Calculations on an F atom (bonded to 2 Hf of the surface; one of 3 alike) of reacted NF3 (split into N (on O) and 3 × F (on Hf)) on clean m-HfO<sub>2</sub>(001) (coverage 0.95 × 10¹⁴ cm⁻²) with HSE06 ΔSCF on r2SCAN+rVV10 geometries (remark: its lab check passed, but had no case like this; the surface is metastable, as it has a lower form; other products may be lower) yield a BE(F 1s) relative to E<sub>vac</sub> of the surface prior to adsorption (single-line experimental calibration) of 690.50 eV.